Computed values

Within r²SCAN+rVV10, an orthorhombic (Pca2_1) HfO2(001) ferroelectric capacitor with Mo(110) electrodes at zero bias (8 cation planes thick, bcc Mo strained to fit the film, abrupt single-domain model, polarization counted from cubic fluorite, with 1/2 O added and 1/2 H added for each outermost cation at its top interface, polarized away from the top interface, planes counted from the interface that the polarization points away from) (remark: not checked against measurements) is found to have an out-of-plane polar off-centering of cations relative to anions in cation plane 7 of 0.31 Å. An O atom (of a hydroxyl; neighbours In at 2.06 Å (which has 6 O), In at 2.42 Å (5 O); H at 0.983 Å; 0.98 Å from the defect) at interstitial H (charge +1; as a hydroxyl; nearest metals Ga at 2.4 Å, In at 2.6 Å, Zn at 2.9 Å, In at 3.1 Å and In at 3.2 Å) in amorphous multicomponent oxide with In, Ga and Zn cations in a mole ratio of 5:1:6 was studied in DFT (r2SCAN) (remark: such values missed their lab check; a learned potential made the glass; the sign means little, as η is near 1), where its ¹⁷O quadrupolar coupling constant C_Q equals 5.48 MHz and its quadrupolar asymmetry parameter η_Q equals 0.94. Phosphorus at an interstitial site in magnesium aluminate spinel (#227) (in the growth that favours it most, with chemical potentials relative to the elements of 0 eV for P) was studied in r²SCAN with HSE06 band edges (remark: a lower state may be missing; the guest may have taken a host atom's site; not converged with the cell's size; not checked against measurements), where its charge-state -3 formation energy (E_F at the VB maximum) equals 24.56 eV. Within LAK on r²SCAN geometries, a Zn atom (bonded to 5 O; to 4 O without the defect; 3.34 Å from the defect) at interstitial H (charge -1; as H on metal; nearest metals Ga at 1.6 Å, Zn at 2.6 Å, Ga at 2.8 Å, Zn at 2.9 Å and In at 3.0 Å) in amorphous In-Ga-Zn oxide (In:Ga:Zn = 1:2:1) (remark: such values missed their lab check; a learned potential made the glass; usually not the lowest form at this charge; includes a lasting rearrangement of the glass) is found to have a nuclear quadrupole coupling constant C_Q of ⁶⁷Zn of 20.1 MHz. the reactant complex of the gas-phase ligand exchange Zr(N(CH3)2)4 + Zn(C2H5)2 → Zr(N(CH3)2)3(C2H5) + Zn(N(CH3)2)(C2H5) (singlet) was studied in r²SCAN-D4//ωB97X-D3(BJ) (remark: not checked against measurements), where its enthalpy at 298 K with respect to the infinitely separated reactants equals -38.6 kJ/mol. Within DFT (PBEsol), Sn/Ag(100), single adatom at a close-packed step (remark: the same calculation in r2SCAN+rVV10 missed its lab check on barriers) is found to have a migration barrier on the upper terrace, by hopping of 0.641 eV, an energy barrier for hops parallel to the step, at its lower edge of 0.334 eV, a step-descent barrier by hopping, from the upper step edge of 0.990 eV, an Ehrlich–Schwöbel barrier via hopping (saddle-point energy at the step minus that on the terrace) of 0.367 eV, an E_a for step descent by exchange (initial state at the upper step edge) of 0.377 eV and an excess energy of the exchange-descent transition state over the terrace-diffusion transition state of -0.246 eV. The reaction SiH2Cl2 → SiH2Cl* + Cl* (dissociative adsorption) on bare α-Al2O3(0001) (1.37 nm² cell) was studied in r²SCAN+rVV10 (remark: this method missed its lab check on barriers), where its intrinsic activation energy (adsorbed state to transition state) equals 0.22 eV, its barrier height measured from the separated reactants equals -0.73 eV and its reverse activation energy equals 1.19 eV. Within DD-RSH-CAM, substitutional palladium on the hafnium site in HZO (#65) (remark: less sure for a partly filled d or f shell; a charge may not be stable) is found to have an acceptor ionization energy (0/−1) of 2.63 eV, a (0/−1) level's depth below the conduction band minimum of 3.89 eV, a (−1/−2) level relative to the valence band maximum of 2.70 eV and a (−1/−2) level's depth below the conduction band minimum of 3.82 eV. Within DFT (LDA), polar orthorhombic (Pca21) ZrO2 with uncompensated vacancies on 3.12% of the O sites ((001) film at +2% biaxial strain, Zr32O62 cell, uniform polarization reversal with oxygen crossing the cation planes, through Pbcm) (remark: not checked against measurements) is found to have a ΔE_sw (switching barrier) of 89.7 meV per formula unit, an energy of the polarization-reversed state with respect to the starting state, for a fixed dopant arrangement of 2.5 meV per formula unit and a ferroelectric polarization P_s along c, half of the total reversal 2P_s of 63.9 μC/cm². An O atom (bonded to 3 In and 1 Zn; to 3 In and 2 Zn without the defect; 2.13 Å from the defect) at interstitial H (charge -1; as a hydroxyl; nearest metals Zn at 2.4 Å, In at 2.5 Å, Zn at 2.6 Å, In at 2.7 Å and Zn at 2.7 Å) in amorphous In-Zn oxide (In:Zn = 1:2) was studied in HSE06 on r²SCAN geometries (remark: such values missed their lab check; a learned potential made the glass; it may ionize in a larger cell; metals trap two of the electrons, and in HSE06 such forms are almost never as stable as charge +1; the sign means little, as η is near 1), where its ¹⁷O quadrupolar coupling constant C_Q equals 2.04 MHz. Within DFT (PBEsol), the band of the O-H stretch of OH bonded to Ga (one mode per cell) at the reacting site before the step O-SiH3* + H2O → O-SiH2(OH)* + H2 (earlier: SiH3(NiPr2) binds at O-H and loses NiPr2 as HNiPr2) on amorphous InGaZnO4 slab bearing 6.9 OH per square nanometer of surface (1.2 nm² cell) (remark: not checked against measurements; one small patch, and a learned potential made the glass; rough, from few k-points) is found to have an in-plane infrared intensity I_x + I_y per cell of 41 km/mol. V-doped SiGe (F-43m, 3.7×10²⁰ cm⁻³, 1.56% of Ge sites substituted) (ordered alloy, periodic array of neutral dopants, at the undoped r2SCAN lattice, no spin-orbit coupling) was studied in LAK on r²SCAN geometries (remark: not checked against measurements), where its distance of E_F below the VB edge (undoped host, equal number of holes, jellium countercharge) equals 0.187 eV. the reaction Al(C2H5)2F* → Al(C2H5)2* + F* on Al/Ru-terminated RuAl(110) was studied in harmonic transition-state theory on optB88-vdW//rev-vdW-DF2 (remark: the same calculation in rev-vdW-DF2 missed its lab check on barriers), where its log₁₀ of the forward rate constant k_f (s⁻¹) at 200 °C equals 7.8, its log₁₀ of the forward rate constant k_f (s⁻¹) at 300 °C equals 8.8, its log₁₀ of the forward rate constant k_f (s⁻¹) at 400 °C equals 9.4, its log10 of the reverse rate constant in s⁻¹ at 300 °C, per site at unit coverages equals 12.9 and its log10 γ at 300 °C, γ = reaction probability per gas-surface collision equals 0.0. Within RPBE//rev-vdW-DF2, H2O on Ru(0001) with 2.0 preadsorbed CH2CHCHCH2 per nm² (1.02 nm² cell) (remark: the same calculation in rev-vdW-DF2 missed its lab check on clean surfaces) is found to have an adsorption energy E_ads (negative = bound) of 0.00 eV and a ΔΔE_ads vs. clean surface (positive = weaker binding) of 0.17 eV. A lattice As atom given an initial recoil energy in aluminum arsenide (#216) (bonded to 4 Al, 144-atom cell at 0 K, kicked along [0.32 -0.48 1], 26° from pointing at a bonded neighbour, on a line that passes 1.1 Å from the Al atom 2.2 Å ahead, one trajectory after a recoil of 18.8 eV) was studied in DFT (r2SCAN) (remark: not checked against measurements), where its excess potential energy ΔE_pot over the pristine lattice at the trajectory's highest-energy snapshot equals 15.75 eV. Within HISS, interstitial O near the interface of Si2N2O on Si(001) (8.2 Å into the Si from interface 1, bonded to 2 Si at charge 0, Fermi level at the VBM of Si, against O2 molecules) (remark: one site in one model; not checked against measurements) is found to have a defect formation energy in charge state 0 of -2.96 eV. A vacancy on the hafnium sublattice paired with substitutional tungsten on the hafnium site in baddeleyite-type hafnium oxide (charge -1, spin 1/2, about C1 symmetry, nucleus: Hf with 7 O at 2.04 to 2.24 Å, 2.22 Å from the atom with the most spin) was studied in r²SCAN on HSE06 geometries (remark: this charge is never the stable one), where its local spin population from Voronoi analysis equals -0.010 electrons. Within ωB97M-V//ωB97X-D3(BJ), the gas-phase dissociation Ni(OH)(dmamp)⁻ → Ni(OH) + dmamp⁻ (dmamp: 1-dimethylamino-2-methyl-2-propoxo) (remark: not checked against measurements) is found to have an energy of dissociation at 0 K of 3.13 eV. Within r²SCAN+rVV10, the etch step (*O)3SiF + HCl(g) → (*O)2SiClF + *OH (HCl breaking the Si-O back bond) on a-SiO2 surface at a coverage of 4.1 F nm⁻² (at the Si that starts bonded to F at 1.56, O at 1.61, O at 1.62 and O at 1.64 Å, whose 1.64 Å bond breaks, 1.45 nm² cell) (remark: one edge is a state of the slab's back; one patch of a glass that a learned potential made; one site of one small amorphous model; the surface is metastable, as it has a lower form) is found to have a highest occupied level of the slab relative to the vacuum level before reaction of -8.84 eV and an E_LUMO (slab, before reaction, vs. vacuum) of -2.35 eV. Within r²SCAN+rVV10, a surface P atom (bonded to 3 In, and to Ti of the adsorbate; 0.2 Å below the adsorbate-free surface's top heavy atom) beside the adsorbed product of the step Ti(NMe2)4 → Ti(NMe2)3* + NMe2* on clean InP(110) (coverage 0.68 per nm²) (remark: the product may have lower forms) is found to have a shortest P-In bond distance of 2.52 Å, a longest P–In bond length of 2.67 Å and an interatomic distance of the P-Ti bond (substrate to adsorbate) of 2.49 Å. Cd migration by the vacancy mechanism in ZrC (Fm-3m) (on Zr's site, paired with a vacancy of Zr) was studied in DFT (r2SCAN), where its Bader charge of Cd in the lowest-energy configuration equals 0.44 e, its μ(Cd) in the lowest-energy state equals 0 μB, its relaxation volume Ω_rel of the lowest-energy state equals -2.3 Å³ and its minimum Cd-C distance in the ground state equals 2.40 Å. an unsupported orthorhombic TiO2(100) film (α-PbO2 type, Pbcn, 6 cation layers) (indexed on a 4.5 × 5.5 × 4.9 Å cell, with 1 HF taken up on each face per 27 Å² cell) was studied in LDA on r²SCAN+rVV10 geometries (remark: not checked against measurements), where its γ_surf (mean of both faces, relative to the crystal and free HF at 0 K) equals 0.26 J m-2 and its [E(slab + n HF) − E(bare slab) − n E(HF)]/n equals -2.104 eV. Within RPBE, zirconium substituting for aluminum at the Σ5 (310)[001] symmetric tilt grain boundary in θ-CuAl2 (one solute atom per 0.91 nm²) (remark: not checked against measurements) is found to have a segregation energy at the most stable site, relative to a substitutional site in bulk CuAl2 (negative = favorable segregation) of -0.50 eV. Within PBE0-D3(BJ)//ωB97X-D3(BJ), the gas-phase dissociation Hf(iPr)(NMe2)3 → Hf(NMe2)3 + iPr (remark: not checked against measurements) is found to have a D_0 of 2.90 eV. (CH3)3CNH2* → CH3C(CH2)(CH3)NH2* + H* on Ir(111) with 2.5 Me-amd per nm² (1.61 nm² cell, Me-amd: N,N'-dimethylacetamidinate) was studied in rev-vdW-DF2 (remark: this method missed its lab check on clean surfaces' barriers; any barrier to entering the layer is left out), where its transition-state energy referenced to the vapor-phase reactant equals -0.23 eV. Within rev-vdW-DF2//r²SCAN+rVV10, the reaction GaCl3(g) → GaCl2* + Cl* (dissociative adsorption) at two atoms of one trimer (bare As and bare As) on clean (111)B surface of InAs with 2×2 reconstruction (1.92 nm² cell) (remark: not checked against measurements) is found to have an adsorption energy before reaction (negative if bound) of -0.90 eV and an energy change on going from the separated reactants to the product of -0.43 eV. Within r²SCAN on r²SCAN+rVV10 geometries, an N atom (bonded to 2 C and Hf) of intact adsorbed HfCp(NMe2)3 on clean (110) surface of tantalum (coverage 0.81 per nm²) (remark: partly dissociated, with a bond stretched by over 18%) is found to have a net Bader charge of the nitrogen atom in the ground state of -1.27 e. Within HISS, interstitial hydrogen near the interface between GeO2 and Ge(110) (2.4 Å into the Ge from interface 2, bonded to 2 Ge at charge +1, bonded to 1 Ge at charge -1) (remark: one site in one model; shallow levels aren't counted) is found to have a stable charge state q for E_F = E_V (Ge) of 1 e and a stable defect charge at the n-type limit of the Ge gap (E_F = E_CBM) of -1 e. Within hybrid DFT (HSE06), oxygen vacancy (V_O) in the vicinity of the Al2O3/Ge(001) interface (0.4 Å into the amorphous Al2O3 from interface 1, the upper (001) face of Ge against Al2O3, at a site bonded to 1 Al + 2 Ge) (remark: one site in one model; the carrier is trapped on other atoms nearby; its rebonding leaves an atom further out short of a bond; this method missed its lab check) is found to have an A_iso(73Ge) of the atom with the highest spin population, q = -1 of -138.9 MHz. A Mo atom (bonded to O and 4 Cl) of intact adsorbed MoOCl4 on Si(100)-(2×1) with the dangling bond of every dimer atom saturated by one H (coverage 0.85 per nm²) was studied in r²SCAN on r²SCAN+rVV10 geometries (remark: partly dissociated, with a bond stretched by over 18%; at best metastable, as a reacted form is lower; a bond of the surface opens; less sure, as electrons probably drifted into a level that the hole pulls down), where its Mo Bader charge (core-hole state, incl. hole charge) equals 1.69 e, its local spin moment m_s(Mo) with the core hole present equals 1.41 μB and its increase in the adsorbate's Bader electron population with the core hole (an overestimate of the charge transfer) equals 0.35. An ordered monolayer of the carboxylic acid C7H5F9O2 (R-COOH → RCOO* + ½ H2, R = 1H,1H,2H,2H-perfluorohexyl) on (111) face of bare rhodium (2.3 molecules per nm², 1 per cell) was studied in r²SCAN+rVV10 on rev-vdW-DF2 geometries (remark: not checked against measurements), where its monolayer formation energy per molecule from the uncoated substrate and the vapor (negative values favorable) equals -1.49 eV and its surface work function prior to functionalisation equals 5.25 eV. Within optB88-vdW//rev-vdW-DF2, dissociation of adsorbed Zn(C2H5)(acac) into adsorbed Zn(C2H5) and adsorbed acetylacetonate on the (0001) surface of Co (acac: acetylacetonate) (remark: the same calculation in rev-vdW-DF2 missed its lab check; the path may not begin at the reactant's pose; no saddle, as the path falls straight to the products; the top lies below the separated reactants or products) is found to have a barrier along the proposed path, relative to the gas-phase reactant of -1.77 eV.